Simulation summary

When a manganese substitutional in diamond-cubic Ge (at the measured lattice, charge -2, spin 5/2, about Td symmetry, nucleus: Ge with 4 Ge at 2.44 to 2.45 Å, 6.19 Å from the atom with the most spin, mean of 12 alike) is calculated with DFT-HSE06 (remark: the isotropic part lacks core polarization), the principal HFCC A(⁷³Ge), smallest in magnitude is -1.31 MHz, the ⁷³Ge hyperfine principal value A2 (ordered by magnitude) is -1.33 MHz and the principal ⁷³Ge HFCC of greatest magnitude is -1.56 MHz.